{"compound": "CuAgAl₁₂", "space_group": "C2/m", "method": "GAM", "density of states within about 0.4 eV of the Fermi energy [states/eV per atom]": 0.362}
{"compound": "BaCo₂Ge₂", "space_group": "I4/mmm", "system": "Zn on the Co site, 25% Zn", "method": "r²SCAN+rVV10", "density of states within about 0.4 eV of the Fermi energy [states/eV per atom]": 0.581, "degree of spin polarisation around EF [%]": -9.79, "total spin moment per cell [μ_B]": 2.816, "maximum site-projected spin moment [μ_B]": 1.317}
{"compound": "cubic Laves phase TiCo₂", "system": "Ge on the Co site, 1 in 16", "method": "DFT-PBEsol", "density of states within about 0.4 eV of the Fermi energy [states/eV per atom]": 1.361}
{"compound": "Mn5Si3-type Y₅Si₃", "method": "HSE03", "density of states within about 0.4 eV of the Fermi energy [states/eV per atom]": 0.487}
{"compound": "Sc5Ni2Sn", "space_group": "Fmmm", "system": "Pd substituting for Ni, 1 in 8", "method": "MS1", "density of states within about 0.4 eV of the Fermi energy [states/eV per atom]": 1.073}
{"compound": "Sc₃AlO", "space_group": "Pm-3m", "method": "DFT-r2SCAN", "density of states within about 0.4 eV of the Fermi energy [states/eV per atom]": 0.653}
{"compound": "HfZrB₄", "space_group": "P6/mmm", "method": "DFT-HSE06", "density of states within about 0.4 eV of the Fermi energy [states/eV per atom]": 0.080}
{"compound": "Pd₃Tl₂Se₂", "space_group": "R-3m", "method": "DFT-r2SCAN", "density of states within about 0.4 eV of the Fermi energy [states/eV per atom]": 0.515}
{"compound": "Zr3Ni4SiGe3", "space_group": "Imm2", "method": "SG4", "density of states within about 0.4 eV of the Fermi energy [states/eV per atom]": 0.451, "E_mix (ref. Zr₃Ni₄Ge₄ and Zr₃Ni₄Si₄, both Immm) [meV atom⁻¹]": 12.33}
{"compound": "Pt₃Ni₅", "space_group": "Cmmm", "system": "Co on the Pt site (next to 8 Ni and 4 Pt), 1 in 12", "method": "DFT-r2SCAN", "density of states within about 0.4 eV of the Fermi energy [states/eV per atom]": 1.056, "degree of spin polarisation around EF [%]": -67.04, "total spin moment per cell [μ_B]": 23.27, "maximum site-projected spin moment [μ_B]": 2.126}
{"compound": "CrNi₃S₄", "space_group": "P-43m", "method": "OFR2", "density of states within about 0.4 eV of the Fermi energy [states/eV per atom]": 0.740, "degree of spin polarisation around EF [%]": -17.21, "maximum site-projected spin moment [μ_B]": 0.297}
{"compound": "Hf₅SnSb₂", "space_group": "C2/c", "system": "Al on the Sn site, 1 in 4", "method": "MS-PBEl", "density of states within about 0.4 eV of the Fermi energy [states/eV per atom]": 0.669}
{"compound": "AsP₃", "space_group": "Cm", "method": "rVV10", "density of states within about 0.4 eV of the Fermi energy [states/eV per atom]": 0.169}
{"compound": "YCuSi", "space_group": "P4/nmm", "system": "neutral vacant Si site, 24-atom cell", "method": "DFT (LDA)", "density of states within about 0.4 eV of the Fermi energy [states/eV per atom]": 0.484}
{"compound": "Ge2Si5C5", "space_group": "P3m1", "system": "Sn substituting for Si (site 3 of 5), 1 in 20", "method": "DFT-PBEsol", "density of states within about 0.4 eV of the Fermi energy [states/eV per atom]": 0.130}
{"compound": "TiNi₂Al", "space_group": "P6₃/mmc", "system": "neutral Ti-on-Ni antisite, 32-atom cell", "method": "mBEEF", "density of states within about 0.4 eV of the Fermi energy [states/eV per atom]": 0.679}
{"compound": "V₃Mn₄Si", "space_group": "R-3m", "system": "As on the Si site, 1 in 4", "method": "DFT-r2SCAN", "remark": "doubtful", "density of states within about 0.4 eV of the Fermi energy [states/eV per atom]": 0.396, "degree of spin polarisation around EF [%]": -69.67, "total spin moment per cell [μ_B]": 3.317, "maximum site-projected spin moment [μ_B]": 1.268}
{"compound": "MoPd₁₂", "space_group": "Im-3", "method": "LAK", "density of states within about 0.4 eV of the Fermi energy [states/eV per atom]": 1.096}
{"compound": "TaTi₂WMo₂", "space_group": "P4/mmm", "method": "optB88-vdW", "density of states within about 0.4 eV of the Fermi energy [states/eV per atom]": 1.321}
{"compound": "LaPdZnGe₂", "space_group": "I-4m2", "system": "neutral La-on-Pd antisite, 25-atom cell", "method": "DFT-HSE06", "remark": "doubtful: the average over energy may be far from the value at the Fermi level itself, and can even change the other way", "density of states within about 0.4 eV of the Fermi energy [states/eV per atom]": 0.255}
{"compound": "Au₅In₆Sb₄", "space_group": "P1", "system": "neutral vacant Au site (site 5 of 5), 30-atom cell", "method": "DFT-HSE06", "density of states within about 0.4 eV of the Fermi energy [states/eV per atom]": 0.342}
{"compound": "SrCaZr₂N₄", "space_group": "Imma", "method": "LDA (VWN)", "density of states within about 0.4 eV of the Fermi energy [states/eV per atom]": 0.197}
{"compound": "BiNiF₆", "space_group": "R-3", "system": "Cd on the Ni site, 1 in 4", "method": "DFT-PBEsol", "remark": "doubtful: it relaxed to a cell whose proportions differ from the given one's by over 8%", "density of states within about 0.4 eV of the Fermi energy [states/eV per atom]": 0.206, "degree of spin polarisation around EF [%]": 65.28, "total spin moment per cell [μ_B]": 2, "maximum site-projected spin moment [μ_B]": 0.646}
{"compound": "TaSn3S4Se4", "space_group": "P2/m", "system": "I substituting for Se (next to 3 Sn), 1 in 8", "method": "DFT-r2SCAN", "density of states within about 0.4 eV of the Fermi energy [states/eV per atom]": 0.257}
{"compound": "4Hb-TaSe2", "space_group": "P63/mmc", "system": "Sc substituting for Ta (site 1 of 2), 1 in 16", "method": "DFT (LDA)", "remark": "doubtful: the cells may differ in a second way, such as a distortion that only some of them made, so their differences needn't come from the stated change", "density of states within about 0.4 eV of the Fermi energy [states/eV per atom]": 0.529}
{"compound": "Mn2TiSe4", "space_group": "P1", "system": "Sb substituting for Se (next to 3 Mn and 1 Ti), 1 in 20", "method": "DFT-r2SCAN", "density of states within about 0.4 eV of the Fermi energy [states/eV per atom]": 0.355, "degree of spin polarisation around EF [%]": 63.91, "total spin moment per cell [μ_B]": 48.99, "maximum site-projected spin moment [μ_B]": 4.447}
{"compound": "Ti₃Sn", "space_group": "Pm-3m", "system": "As on the Sn site, 1 in 8", "method": "DFT-HSE06", "density of states within about 0.4 eV of the Fermi energy [states/eV per atom]": 0.890}
{"compound": "Mg4RhNi", "space_group": "I422", "method": "LAK", "density of states within about 0.4 eV of the Fermi energy [states/eV per atom]": 0.442}
{"compound": "V₅Se₄", "space_group": "I4/m", "method": "DFT (LDA)", "density of states within about 0.4 eV of the Fermi energy [states/eV per atom]": 0.791}
{"compound": "auricupride (AuCu₃)", "system": "Ag on the Cu site, 1 in 24", "method": "BEEF-vdW", "density of states within about 0.4 eV of the Fermi energy [states/eV per atom]": 0.293}
{"compound": "Zr₂N", "space_group": "P-3m1", "system": "neutral H interstitial, 27-atom cell", "method": "DFT-HSE06", "density of states within about 0.4 eV of the Fermi energy [states/eV per atom]": 0.541}
{"compound": "La₂Ru₅Si₄", "space_group": "Fmmm", "system": "Au on the Ru site (site 2 of 3), 20% Au", "method": "rSCAN", "density of states within about 0.4 eV of the Fermi energy [states/eV per atom]": 0.456}